Calculated properties

compound, case, theory, remark, "log₁₀ of the net reaction rate per surface site (s⁻¹) at 150 °C, side reactions ignored", "log₁₀ of the net reaction rate per surface site (s⁻¹) at 250 °C, side reactions ignored", "log₁₀ of the net reaction rate per surface site (s⁻¹) at 350 °C, side reactions ignored", "log₁₀ of the net reaction rate per surface site (s⁻¹) at 450 °C, side reactions ignored"
"amorphous SiO2 with 4.1 OH per nm², carrying the product of O-H* + Ru(dmpd)2 → O-Ru(dmpd)* + Hdmpd", "reaction Ru(dmpd)* + H2 → RuH* + Hdmpd, 1.45 nm² cell, gas at 10 Pa", transition-state theory on HSE06-D3(BJ)//r2SCAN+rVV10, "not checked against measurements; a spin crossing wasn't calculated; one patch of a glass that a learned potential made; the precursor's own reaction is doubtful; the product can fall back, so it assumes a further step that takes 1 s; the slab has a lower form", -7.4, -8.0, -8.0, -5.7
"amorphous Si3N4 surface with NH2 and NH densities of 4.3 and 4.3 nm⁻², respectively, bearing Mo(cht)(CO)2* formed from Mo(cht)(CO)3 by CO elimination", "reaction Mo(cht)(CO)2* + H2 → MoH(CO)2(cht·H)*, 1.16 nm² supercell, gas pressure 10 Pa", transition-state theory on rev-vdW-DF2//r2SCAN+rVV10, "not checked against measurements; a lower path may exist; its edge-sharing tetrahedra may be unusually reactive; one patch of a glass that a learned potential made; the product can fall back, so it assumes a further step that takes 1 s; the slab has a lower form", -17.7, -16.4, -15.5, -14.9